DFT results

Q: What does HSE06 give for SrCdZn (space group P4/nmm)?
A: The formation energy per atom is -0.22 eV/atom.

Task: estimate the rVV10 result for ordered PtSe<sub>1.2</sub>Te<sub>0.8</sub> (space group P3m1) (pressure: 2 GPa) (remark: without LO-TO splitting).
Answer: ω<sub>max</sub>(Γ) 193 cm-1

Q: What does HSE06 give for PdSnSb (space group F-43m)?
A: The computed bandgap energy is 0.00 eV.

Q: What does LDA give for La2YAlN (space group P4/mmm)?
A: The compression modulus is 81 GPa.

Task: estimate the r2SCAN result for ZrV<sub>2</sub>C<sub>2</sub> (space group R-3m).
Answer: V/N 11.8 Å3/atom

Q: What does r²SCAN0 give for MgBeH<sub>2</sub>F<sub>2</sub> (space group C2)?
A: The computed bandgap energy is 7.91 eV.

Task: estimate the mTASK result for LuCoH<sub>6</sub> (space group R-3m) (biaxially strained by +2.25% in the (0001) plane).
Answer: computed bandgap energy 2.81 eV

Q: What does r²SCAN+D3(BJ) give for CsAlTe<sub>2</sub> (space group C2/c) (remark: without LO-TO splitting)?
A: The ω<sub>max</sub>(Γ) is 361 cm-1.

Task: estimate the LDA result for Cs2MoCl4Br2 (space group I4/mmm).
Answer: V/N 27.9 Å3/atom

Q: What does CAM-B3LYP give for stannite Cu2ZnGeSe4 (space group I-42m) (+5.4% shear strain between [001] and [100])?
A: The computed bandgap energy is 3.32 eV.
In the lab, unstrained Cu2ZnGeSe4 (tetragonal) shows a band gap of 1.63 eV.

Q: What does DD-PBE0+SOC give for SnPtS<sub>2</sub>Se<sub>2</sub> (space group Imm2)?
A: The computed bandgap energy is 1.08 eV.

Q: What does HISS give for GaBNAs (space group P3m1)?
A: The V/N is 12.5 Å3/atom.